Within OFR2, Sr2Pt2Al [Immm] is found to have an electronic DOS in a window of about ±0.2 eV centered on the Fermi energy of 0.424 states/eV per atom.
trigonal tin lead silicide SnPbSi [#164] was studied in r2SCAN (remark: without LO-TO splitting), where its highest phonon wavenumber at q = 0 (without LO–TO splitting) equals 318 cm^-1.
monoclinic aluminum indium gallium arsenide Al₂InGa₂As₅ [#8] ((010) biaxial strain, ε = -1.2%) was studied in HSE06 (remark: without LO-TO splitting), where its highest phonon wavenumber at q = 0 (without LO–TO splitting) equals 372 cm^-1.
Within r²SCAN+SOC, cubic Os-Ga compound OsGa [#221] (in the FeGa lattice) is found to have an electronic DOS in a window of about ±0.2 eV centered on the Fermi energy of 0.601 states/eV per atom.
HfSSe [P3m1] (at 1.5 GPa) was studied in HSE06+D3(BJ) (remark: without LO-TO splitting), where its highest phonon wavenumber at q = 0 (without LO–TO splitting) equals 346 cm^-1.
trigonal magnesium cadmium mercury selenide MgCd₃Hg₂Se₆ [#156] was studied in HISS+SOC, where its conduction-band effective mass equals 0.11 m_0.
monoclinic CsPbRbS₄Zn₂ [#8] was studied in PBEsol, where its average high-frequency dielectric constant equals 5.724 and its orientationally averaged refractive index in the long-wavelength limit equals 2.392.
orthorhombic hafnium tin oxide HfSn₃O₈ [#47] was studied in GW (G₀W₀@r²SCAN), where its calculated minimum direct band gap equals 3.600 eV.
hexagonal palladium telluride Pd₂Te [#194] was studied in r²SCAN+rVV10, where its volume equals 19.2 Å³ per atom.
Within r2SCAN, monoclinic strontium dialuminate (SrAl₄O₇) [#15] ((001) biaxial strain, ε = -1%) (remark: without LO-TO splitting) is found to have a highest phonon wavenumber at q = 0 (without LO–TO splitting) of 976 cm^-1.
Within r2SCAN, ScAgZnAl [F-43m] (+1% biaxial strain in the (001) plane) (remark: without LO-TO splitting) is found to have a highest phonon wavenumber at q = 0 (without LO–TO splitting) of 248 cm^-1.
tetragonal Y-Cu-Au compound YCuAu₂ [#123] was studied in r2SCAN, where its volume equals 19.1 Å³ per atom.
rhombohedral GeSbSi₆ [#146] was studied in HSEsol+SOC, where its calculated E_g equals 0.00 eV.
Within AM05, tetragonal Al₃InP₂Sb₂ [#115] is found to have a formation enthalpy of -0.19 eV per atom.
Within SevenNet-l3i5 (machine-learned potential), PbCl2 [P21/m] (+1.5% biaxial strain in the (100) plane) (remark: without LO-TO splitting) is found to have a highest phonon wavenumber at q = 0 (without LO–TO splitting) of 178 cm^-1.
monoclinic AsHSr [#11] was studied in PBEsol0+SOC, where its lowest q = 0 optical phonon frequency ν_opt (minus sign if imaginary) equals 63.45 cm^-1.
Within optB88-vdW, LiGaSeS [I212121] is found to have a volume of 22.0 Å³ per atom.
orthorhombic Al₃InLa₃Mg₂Y₃ [#44] was studied in vdW-DF3-opt1, where its electronic DOS in a window of about ±0.4 eV centered on the Fermi energy equals 0.699 states/eV per atom.
Within PBEsol+SOC, cubic Ag-Co-Zn-Ga compound AgCoZnGa [#216] is found to have a total magnetic moment per atom of 0.15 μ_B/atom.
TiSn3O8 [Immm] was studied in HSE06, where its average distance from Ti to its 6 nearest neighbors equals 1.974 Å.
Within HSE06, tetragonal tantalum niobium carbide Ta₅NbC₄ [#83] is found to have a volume of 11.9 Å³ per atom.
Within PBEsol on HSE06 bands + SOC, GaAlP2 [R3m] (-0.75% biaxial strain in the (0001) plane) (remark: doubtful) is found to have a directionally averaged hole mobility at 300 K of 197.8 cm² V⁻¹ s⁻¹ and a 300 K hole mobility in the direction normal to the strained plane of 80.22 cm² V⁻¹ s⁻¹.
Within PBEsol, orthorhombic W-Ru-Cu compound W₂RuCu [#65] (in the W₂RuPt lattice) is found to have an intrinsic resistivity at 300 K of 17.6 μΩ·cm.
Within PBEsol, rhombohedral calcium manganese fluoride CaMnF₆ [#148] ((0001) biaxial strain, ε = +1%) is found to have a total magnetic moment per atom of 0.38 μ_B/atom.